Calculated properties

MnTiO3 in R3c (+3% biaxial strain in the (0001) plane) was studied in r²SCAN, where its net magnetic moment μ equals 0.00 Bohr magnetons per atom.